compound  symmetry  case  theory  remark  result  experiment
2H-WSSe  P6₃mc, #186  under +5.4% shear between [0001] and [112̄0]  PBE+D3(BJ)  -  lowest optical-branch frequency at the BZ center (negative for an imaginary mode) 21.19 cm⁻¹; one-third of the trace of the high-frequency dielectric tensor 12.49; zero-frequency electronic refractive index (directional average) 3.535  -
gamma-Ba₄Ta₂O₉  P6₃/m, #176  -  DFT (PBE)  -  computed min. direct gap 4.216 eV  -
CoZrP₂  P4/nmm, #129  uniaxial strain ∥ [001]: +1%  DFT (PBE)  -  lattice parameter along the a axis 3.587 Å; c 9.002 Å; ρ_calc 6.082 g cm⁻³; mean nearest-neighbour distance 2.442 Å; shortest P nearest-neighbour distance 2.241 Å; longest P–X distance (X = first-shell neighbor) 2.749 Å  -
VWSe₂Te₂  P3m1, #156  -  optB86b-vdW  -  computed bandgap 0.00 eV  -
In₄BP₅  Cm, #8  -2% biaxial strain parallel to (001)  PET-OMAD-S (machine-learned potential)  -  cell volume per atom 21.5 Å^3/atom  -
Nb₂S₃Te  P3m1, #156  -  DFT (PBEsol)  -  electronic DOS in a window of about ±0.2 eV centered on the Fermi energy 0.954 states/eV per atom  -
Sn₃SO₆  Cmcm, #63  -  DFT-LDA  doubtful: it includes the strain energy of another functional's geometry  ΔHf -1.56 eV/atom  -
Th  Fm-3m  started as I4/mmm  r2SCAN meta-GGA  -  electronic DOS in a window of about ±0.2 eV centered on the Fermi energy 1.166 states/eV per atom; ⟨vF⟩ 7.044 10⁵ m/s; G_VRH 41.71 GPa; E_Hill 99.54 GPa; elastic stiffness coefficient c11 85.04 GPa; elastic stiffness coefficient c12 38.56 GPa  shear modulus 27.6 GPa, Young's modulus 78.6 GPa (fcc), C11 75.3 GPa (cubic, single crystal, 300 K), C12 50.69 GPa (α, fcc, single crystal, 240 K)
Al₄P₃Sb  R3m, #160  -  DFT (PBEsol)  -  electronic DOS in a window of about ±0.2 eV centered on the Fermi energy 0.047 states/eV per atom  -
InGaS₂  P3̄m1, #164  +1.5% biaxial strain parallel to (0001)  PBE+D3(BJ)  without LO-TO splitting  top zone-centre optical mode 314 cm⁻¹  -
Ba₃SrTa₂O₉  P3̄m1, #164  -  AM05  -  computed min. direct gap 3.462 eV  -
NbSiC₂  Pm, #6  +3.6% biaxial strain parallel to (001)  PET-OMAD-S (machine-learned potential)  -  cell volume per atom 12.4 Å^3/atom  -